DFT results

## W2RuNi2Si4(11-20) surface (space group P3m1), 7.8 Å thick layer
HSE06 hybrid DFT results
workfunction: 4.60 eV